DFT results

## Sc4RhPd2Ag (space group R-3m), (10-10) surface, 6.7 Å film
optB88-vdW results
remark: doubtful: it includes the strain energy of another functional's geometry
γ_surf: 1.51 J/m^2

## monoclinic RuMoGe₄(100) surface (space group P2₁/m, monoclinic), 12.6 Å thin film
OFR2 results
remark: doubtful: it includes the strain energy of another functional's geometry
γ_surf: 1.29 J/m^2

## tetragonal YLaSbO₂(100) surface (space group I4mm, tetragonal), 5.9 Å thin film
HSE12 results
remark: doubtful: it includes the strain energy of another functional's geometry
γ_surf: 0.88 J/m^2

## monoclinic GaPd₂Ca₂(010) surface (space group C2/c, monoclinic), 5.6 Å thin film
DFT-PBEsol results
γ_surf: 1.08 J/m^2

## tetragonal CuAuZr(100) surface (space group I4mm, tetragonal), 5.1 Å thin film
MACE-MPA-0 (machine-learned potential) results
γ_surf: 1.59 J/m^2

## Y2NBi (space group P4/nmm), (100) surface, 11.3 Å film
DFT-PBEsol results
γ_surf: 1.13 J/m^2

## Nb2Te3 (space group C2/m), (100) surface, 18.6 Å film
DFT-PBEsol results
γ_surf: 0.15 J/m^2

## rhombohedral AlZnCuCa(112̄0) surface (space group R3m, rhombohedral), 4.2 Å thin film
PET-OMAD-S (machine-learned potential) results
γ_surf: 1.04 J/m^2

## tetragonal ZrPdSb₂(100) surface (space group P4/nmm, tetragonal), 4.2 Å thin film
hybrid DFT (HSE06) results
remark: doubtful: it includes the strain energy of another functional's geometry
γ_surf: 0.76 J/m^2

## Zr5AlPb2 (space group I4/mcm), (101) surface, 12.3 Å film
HSEsol results
remark: doubtful: it includes the strain energy of another functional's geometry
γ_surf: 1.75 J/m^2

## orthorhombic Hg₂CdSeTe₂(100) surface (space group Imm2, orthorhombic), 11.3 Å thin film
Stillinger-Weber (force field) results
γ_surf: 0.51 J/m^2

## monoclinic MoTa₃N₄(110) surface (space group P2/m, monoclinic), 5.0 Å thin film
HISS results
remark: doubtful: it includes the strain energy of another functional's geometry
γ_surf: 2.42 J/m^2

## monoclinic GaCu₂Y₂(100) surface (space group C2/c, monoclinic), 9.1 Å thin film
MACE-MPA-0 (machine-learned potential) results
γ_surf: 1.08 J/m^2

## W3MoCr2 (space group P4/mmm), (101) surface, 11.6 Å film
hybrid DFT (HSE06) results
remark: doubtful: it includes the strain energy of another functional's geometry
γ_surf: 4.00 J/m^2

## cubic BiAuTe(001) surface (space group P2₁3, cubic), 6.9 Å thin film
DFT-PBEsol results
γ_surf: 0.32 J/m^2

## tetragonal Pd₂Ti₃Hf(110) surface (space group P4mm, tetragonal), 8.8 Å thin film
DFT (r2SCAN) results
γ_surf: 2.05 J/m^2

## hexagonal Cd₃SSe₂(101̄0) surface (space group P6₃mc, hexagonal), 11.0 Å thin film
DFT (LDA) results
remark: doubtful: it includes the strain energy of another functional's geometry
γ_surf: 0.39 J/m^2

## tetragonal RhNbZr₂(110) surface (space group P4/mmm, tetragonal), 7.0 Å thin film
DFT (r2SCAN) results
γ_surf: 2.02 J/m^2

## CaO3 (space group Aea2), (100) surface, 11.3 Å film
BEEF-vdW results
remark: doubtful: it includes the strain energy of another functional's geometry
γ_surf: 0.57 J/m^2

## monoclinic Cr₂Zr₂HfN₅(100) surface (space group C2/m, monoclinic), 10.4 Å thin film
DFT (r2SCAN) results
remark: doubtful
γ_surf: 1.67 J/m^2

## monoclinic Ag₂Ba₄N(010) surface (space group P2₁/m, monoclinic), 7.7 Å thin film
hybrid DFT (HSE06) results
remark: doubtful: it includes the strain energy of another functional's geometry
γ_surf: 0.20 J/m^2

## orthorhombic CoFe₃Mn(110) surface (space group Imm2, orthorhombic), 7.9 Å thin film
DFT-PBEsol results
remark: doubtful
γ_surf: 2.94 J/m^2

## monoclinic Mo₂AsS₂(010) surface (space group P2₁/m, monoclinic), 9.5 Å thin film
MS-PBEl results
remark: doubtful: it includes the strain energy of another functional's geometry
γ_surf: 1.11 J/m^2

## L12 Ni₃Pt(111) surface (space group Pm3̄m, cubic), 6.2 Å thin film
DFT (LDA) results
γ_surf: 2.33 J/m^2